DFT results

- Br5 Cl1 Rb6 (C2/m, No. 12), ε_biax = -1% in the (100) plane: MACE-MPA-0 (machine-learned potential) strain energy Es 0.778 meV per atom, avg. in-plane stress (+ = tension) -0.353 GPa
- Ge1 I1 Sc1 Se2 (I-4m2, No. 119), under biaxial strain of -2.4% in the (001) plane, other dimensions fixed: SevenNet-l3i5 (machine-learned potential) strain energy Es 8.552 meV per atom, avg. in-plane stress (+ = tension) -1.896 GPa